First-principles data

LuCuAl [P63/mmc] / DFT-HSE06 / volume 19 Å³/atom
MgLa₂TlN [No. 123] / DFT-r2SCAN / formation energy -0.9 eV/atom
ordered BeCd₀.₅Hg₀.₅Te₂ [No. 82] / PET-OMat-S+D3(BJ) (machine-learned potential) / elastic constant C44 29.83 GPa / Poisson's ratio (Hill average) 0.310 / longitudinal speed of sound in a polycrystal 3.522 km/s / transverse speed of sound in a polycrystal 1.849 km/s / elastic Debye temperature 204.2 K
TiTaAgAl [No. 47] / DFT-HSE06 / density of states within about 0.2 eV of the Fermi level 0.568 states/eV per atom / mean Fermi velocity 4.754 10⁵ m/s